DFT results

Calculations on the (110) surface plane of tetragonal VGeO₄ (I4₁md) (t_film = 4.4 Å) with DFT-r2SCAN yield a surface energy of 1.19 J/m^2.

Calculations on rhombohedral CaPdCuGa (R3m) with PET-OMAD-S (machine-learned potential) (remark: without LO-TO splitting) yield a highest phonon wavenumber at q = 0 (without LO–TO splitting) of 218 cm⁻¹.

With WC, we obtain for orthorhombic Sr₂Si₂S₃O₃ (Fmmm) (remark: doubtful: it includes the strain energy of another functional's geometry) a ΔH_mix relative to SrSiO₃ (Pm3̄m) and SrSiS₃ (Pm3̄m) of 264.2 meV atom⁻¹.

Calculations on a neutral Se vacancy (site 3 of 3) in PtNb2Se6 (C2/m) (27-atom cell, from the pure elements) with SevenNet-l3i5 (machine-learned potential) (remark: doubtful: it includes the strain energy of another functional's geometry) yield a formation energy of 1.25 eV.